DFT (r2SCAN) gives Ca6PdIn5 (Immm) a cell volume per atom of 27.1 Å3/atom.

DFT (r2SCAN) gives La3Co2Ge3 (Cmcm, no. 63) a cell volume per atom of 22.6 Å3/atom.

DFT (r2SCAN) predicts that MnNi4Cu (P21/m, no. 11) has a cell volume per atom of 11.1 Å3/atom.

DFT (r2SCAN) predicts that Y5Ga2Bi (I4/mcm, no. 140) has a cell volume per atom of 27.1 Å3/atom.

DFT (r2SCAN) gives Sr10Ca (C2/m, no. 12) a cell volume per atom of 55.8 Å3/atom.

DFT (r2SCAN) predicts that BaCaMg17 (R3m, no. 160) has a cell volume per atom of 25.8 Å3/atom.

DFT (r2SCAN) gives K3In2RhO6 (C2/m, no. 12) a cell volume per atom of 13.8 Å3/atom.

r2SCAN+U+rVV10 predicts that AgBiMnCl6 (P-31c) has a cell volume per atom of 25.3 Å3/atom.

DFT (r2SCAN) predicts that Am6MoO12 (R-3, no. 148) has a cell volume per atom of 14.6 Å3/atom.

DFT (r2SCAN) predicts that Co5RhIr4 (P-1, no. 2) has a cell volume per atom of 12.6 Å3/atom.

DFT (r2SCAN) gives MgMnP (Pnma, no. 62) a cell volume per atom of 15.3 Å3/atom.

DFT (r2SCAN) gives Sc3MgAg4 (P4/mmm, no. 123) a cell volume per atom of 19.5 Å3/atom.

DFT (r2SCAN) gives HfTiCSe (P63mc) a cell volume per atom of 14.7 Å3/atom.

r2SCAN+U predicts that KTl2NpF8 (I-4m2) has a cell volume per atom of 18.3 Å3/atom.

DFT (r2SCAN) predicts that Y5HfAs6 (C2/m) has a cell volume per atom of 23.6 Å3/atom.

r2SCAN+U gives BiFePaO5 (C2/c, no. 15) a cell volume per atom of 14.7 Å3/atom.

DFT (r2SCAN) predicts that HfPd8Al2 (Immm, no. 71) has a cell volume per atom of 15.4 Å3/atom.

DFT (r2SCAN) gives BiGaCr2S6 (P21/m, no. 11) a cell volume per atom of 20.6 Å3/atom.

r2SCAN+rVV10 predicts that YInSe2 (R-3m, no. 166) has a cell volume per atom of 28.0 Å3/atom.

DFT (r2SCAN) gives KAg2ZrF8 (P-1, no. 2) a cell volume per atom of 16.0 Å3/atom.

r2SCAN+rVV10 gives K2BaCeBr8 (Pmmm, no. 47) a cell volume per atom of 34.6 Å3/atom.

DFT (r2SCAN) gives TiPtCuZn (F-43m) a cell volume per atom of 14.1 Å3/atom.

DFT (r2SCAN) gives La2Zn2Ge3 (Cmcm, no. 63) a cell volume per atom of 21.8 Å3/atom.

DFT (r2SCAN) predicts that Mn6GeSi (P4/mmm, no. 123) has a cell volume per atom of 12.4 Å3/atom.